isolated slab with 6 metal-atom layers built from bulk ferroelectric Pca21 HfO2 in the (101) orientation, polar along c, each face carrying 3 H2O per 36 Å² cell, with 1 H⁺ fewer on the positive face and 1 more on the negative face | r²SCAN on r²SCAN+rVV10 geometries (remark: not checked against measurements) | γ_surf (mean of both faces, relative to the crystal and free H2O at 0 K) -0.1 J/m2 | excess energy over the bulk monoclinic (P21/c) polymorph and free H2O molecules at 0 K 6.1 meV per cation | total energy of the corresponding bulk phase relative to the bulk m-phase (P21/c) 61.7 meV per cation | H2O uptake energy per cell with respect to the clean slab (negative values favor uptake) -10.132 eV
aqueous cleavage of the Si-O bond of Si(CH3)3-OSi(OH)3 (a cluster model of a silylated oxide or low-k film) by HF2⁻ with NH4⁺, explicit solvation by 3 extra waters, 1 molar etchant in preassociated form, direct channel, not via an adduct | ωB97M-V/C-PCM//B3LYP-D4 (remark: this method missed its lab check; the change with temperature is unreliable) | decadic logarithm of the Eyring–Polanyi rate per bond in s⁻¹ at 80 °C with the pre-formed etchant complex at 1 mol dm⁻³ -1.7
wurtzite GaN, Fe_Ga center, orientation-averaged, defect charge +1, spin moment 4 μB, concentration 1·10²⁰ cm⁻³, neglecting scattering by free electrons and holes | r²SCAN + T-matrix and Boltzmann transport (remark: this method missed its lab check on dopants that give free carriers; leaves out scattering by the defect's spin or reorientation; sensitive to a small gap between the defect's levels) | κ_lat at room temperature with the defects modeled as pure mass disorder 222 W/mK
Pt7Zn12 [No. 55] | rev-vdW-DF2 (remark: not checked against measurements) | formation enthalpy at 298 K including harmonic vibrational contributions -0.475 eV atom⁻¹
conversion of adsorbed Ir(CH2CHCH2)(CO)3 and adsorbed hydrogen into adsorbed Ir(CO)3 and adsorbed CH3CHCH2 on Ir(211) | harmonic transition-state theory on rev-vdW-DF2 (remark: this method missed its lab check on barriers; only an estimate, as no saddle converged) | log10 of the backward rate constant in site⁻¹ s⁻¹ at 300 °C and unit coverages -6.1
amorphous InGaZnO4 of low density (5.24 g/cm³), O atom (bonded to 1 In and 2 Ga; 2.97 Å from the defect) at an O vacancy holding one H (charge +1; as H on metal; the missing O was bonded to 2 Ga and 1 Zn; nearest metals Ga at 1.7 Å, Zn at 1.8 Å, Ga at 2.8 Å, Zn at 3.4 Å and Ga at 3.7 Å) | r2SCAN (remark: not checked against measurements; a learned potential made the glass; the structure isn't a minimum in HSE06; includes a lasting rearrangement of the glass; without the cell's charged background, about 0.2 eV higher per unit of positive charge; with the core hole its sign may differ) | initial-state contribution to the O 1s binding energy shift from the average over O atoms in the defect-free film 0.66 eV | O 1s binding energy shift without final-state effects, relative to the same atom in the absence of the defect 0.36 eV
first-order saddle point on the gas-phase protolysis pathway from MoF5 + HI to MoF4I + HF, on the doublet surface | ωB97X-D3(BJ) | breaking Mo–F bond length 2.02 angstrom | breaking-bond Mo-F MBO 0.55 | breaking H–I bond length 1.78 angstrom | breaking-bond H-I MBO 0.64 | Mo-I distance (forming bond) 2.86 angstrom | Mayer bond order (MBO) of the Mo–I bond being formed 0.69
inward diffusion of H at the Ni-terminated δ-Ni2Si(100) surface, axes b < a < c, 1.9 H atoms/nm², from its most stable site up to 2.15 Å deep to that 2.15 to 4.3 Å deep | r²SCAN+rVV10 on rescaled rev-vdW-DF2 geometries (remark: not checked against measurements) | overall activation energy (no ZPE) 0.64 eV
Mo3Al [No. 223], freestanding 0.93 nm thick membrane with (100) surface orientation, made, 7-atomic-layer slab, Al/Mo termination on both surfaces, T = 300 K, transport along the higher-conductivity in-plane <100> direction | PBEsol on rescaled r²SCAN geometries (remark: not checked against measurements) | ballistic electrical conductance per unit width with a rigid -0.2 eV shift of the Fermi level 8.11 G₀/nm | ballistic electrical conductance per unit width with a rigid -0.1 eV shift of the Fermi level 7.77 G₀/nm | ballistic electrical conductance per unit width with a rigid +0.1 eV shift of the Fermi level 6.79 G₀/nm | ballistic electrical conductance per unit width with a rigid +0.2 eV shift of the Fermi level 7.30 G₀/nm
Si0.75Ge0.25(001) 2×1 surface with spectator H adatoms away from the reaction site, its in-plane lattice fixed to that of Si (−1.0% strain), reaction SiHCl3(g) → SiHCl2* + Cl* (dissociative adsorption) at the two atoms of one dimer (bare Si and bare Si), 2.36 nm² supercell | r²SCAN+rVV10 (remark: one random arrangement of the alloy) | transition-state interatomic distance of the Si–Si bond made in the reaction 3.08 angstrom | d(Cl–Si) at the TS (bond formed) 2.40 angstrom | transition-state interatomic distance of the Si–Cl bond broken in the reaction 2.17 angstrom | lower bound on the imaginary mode frequency at the first-order saddle point 100 1/cm
gaseous ZrCl3(NHMe), name: trichloro(methylamido)zirconium | binary-encounter-Bethe (BEB) theory on Hartree-Fock orbitals with an ωB97M-V threshold (remark: not checked against measurements; Hartree-Fock's electronic state may differ from DFT's) | rate coefficient for ionization by electron impact (Maxwell–Boltzmann distribution, k_BT_e = 2 eV) 2.8e-16 m³/s | rate coefficient for ionization by electron impact (Maxwell–Boltzmann distribution, k_BT_e = 3 eV) 2.8e-15 m³/s | rate coefficient for ionization by electron impact (Maxwell–Boltzmann distribution, k_BT_e = 5 eV) 2.1e-14 m³/s | rate coefficient for ionization by electron impact (Maxwell–Boltzmann distribution, k_BT_e = 10 eV) 1.2e-13 m³/s
bilayer-stepped 4H-SiC(0001), otherwise H-saturated, reaction C2H2(g) → C2H2* (addition to dangling bonds; one C atom bonds to each site) at two neighbouring atoms of a step's edge (bare C and bare C), 2.62 nm² supercell | HSE06-D3(BJ)//r²SCAN+rVV10 (remark: r2SCAN+rVV10 missed its lab check on barriers; a spin crossing wasn't calculated) | Ea from the adsorbed state 0.34 eV | transition state energy with respect to the isolated reactants 0.07 eV | reverse barrier 4.45 eV | overall energy barrier (largest rise from any state to a later one) 0.34 eV
TS2 for H3PO4-assisted Si–O hydrolysis of SiF3-OSiH3 (SiO2 cluster model) in water, 3 further explicit waters, etchant at 1 mol/L, associative path; at this point: H transfer | ωB97M-V/SMD//B3LYP-D4 | Si(central)–O(leaving) Wiberg index 0.66 | charge of the central Si in Knizia's intrinsic atomic orbital scheme 2.02 e | partial charge on the leaving oxygen from intrinsic atomic orbital analysis -1.00 e
amorphous Al2O3 with 7.2 F per nm², O atom (bonded to H and C; donating an H bond to F) of intact adsorbed acetic acid, coverage 0.90 per nm² | PBEsol ΔSCF on r²SCAN+rVV10 geometries (remark: its lab check passed, but had no case like this; one small patch, and a learned potential made the glass; the surface is metastable, as it has a lower form) | O 1s core-electron binding energy (CEBE) from the adsorbate-free substrate's vacuum level on a scale anchored to one measured line 541.06 eV | ΔEB(O 1s) relative to the substrate line 3.32 eV
cubic InP [No. 216], Fe_i center | r²SCAN+rVV10 with HSE06 band edges (remark: a lower state may be missing) | zero-phonon line for electron capture in charge state +2 0.86 eV | Franck-Condon shift dFC for capture of an electron by a center of charge +2 0.17 eV | average phonon energy for electron capture in charge state +2 26 meV | lower limit of the Huang-Rhys parameter for electron capture at q = +2 6.3 | classical barrier height Eb for radiationless electron capture at defect charge +2 0.73 eV | spectral width of the emission at room temperature (e⁻ capture, initial q = +2) 0.23 eV
gas-phase dissociation SiMe3(NHSiMe3) → SiMe3 + NHSiMe3 | PBE0-D3(BJ)//ωB97X-D3(BJ) (remark: not checked against measurements) | bond strength (BDE, 0 K) 4.75 eV
SiOCH, modeled as methylated amorphous SiO2 with 2.8 Si-CH3 and 1.4 OH per nm², (1,3-cyclohexadiene)(p-cymene)ruthenium adsorbed, surface cell area 1.45 nm² | r²SCAN+rVV10 (remark: one patch of a glass that a learned potential made; the slab may have a lower form) | change in surface dipole moment per simulation cell upon adsorption (positive when its positive end faces outward) -0.11 e Å | adsorption-energy ZPE correction 0.05 eV | entropy change on adsorption (harmonic approximation, 250 °C, 1 bar) -214 J/(mol K)
gaseous AgCl(PH3), name: chloro(phosphine)silver | ωB97X-D3(BJ) | interatomic distance d(Ag-Cl) 2.286 angstrom | interatomic distance d(Ag-P) 2.318 angstrom | bond angle ∠(Cl–Ag–P) 180 °
interstitial H in amorphous In-Ga-Zn oxide (In:Ga:Zn = 1:3:6), mean over samples | r²SCAN + transition-state theory (remark: a learned potential made the glass; the activation energy is too high, to judge by measurements) | activation energy of the defect's diffusivity at charge +1, 100 to 400 °C 1.08 eV
amorphous In-Ga oxide (In:Ga = 1:2), Ga atom (bonded to 5 O; 2.96 Å from the defect) at interstitial H (charge +1; as a hydroxyl; nearest metals Ga at 2.4 Å, Ga at 2.4 Å, Ga at 2.7 Å, Ga at 2.8 Å and Ga at 3.0 Å) | HSE06 on r²SCAN geometries (remark: such values missed their lab check; a learned potential made the glass; includes a lasting rearrangement of the glass) | C_Q(⁷¹Ga) 22.3 MHz
TiN(100) (clean surface), surface Ti atom (bonded to 5 N, and to 2 C of the adsorbate; 0.3 Å above the adsorbate-free surface's top heavy atom) beside intact adsorbed tricarbonyl(2,3-dimethylbutadiene)ruthenium, at a coverage of 0.86/nm² | RPBE ΔSCF on r²SCAN+rVV10 geometries (remark: its lab check passed, but had no case like this; its calibration, in a metal, may not carry over) | Ti 2p3/2 binding energy (referenced to the Fermi level, calibrated to one measured line) 454.88 eV
loss of F⁻ from gaseous TaFCl2⁻ to give TaCl2 | ωB97M-V//ωB97X-D3(BJ) (remark: not checked against measurements; a ground state's spin is unsure) | 0 K dissociation energy 4.36 eV
As dangling bond (backed by one Al, one Ga and one In) with added OH near the interface of Al2O3 on As-terminated In0.5Ga0.5As(001), site in In0.5Ga0.5As, distance to interface 2 = 0.8 Å, lower (001) face with As termination, next to Al2O3 | HSE06 (remark: one site in one model; the passivant doesn't stay bonded at the defect; the defect moves or rebonds away from this site) | M_tot (spin) for charge state -2 0.00 μ_B
cyclo[CCCHCHCH] adsorbed on Al-terminated γ-TiAl(110) | optB88-vdW//rev-vdW-DF2 (remark: the same calculation in rev-vdW-DF2 missed its lab check) | formation energy referenced to gas-phase CH4 and H2 5.29 eV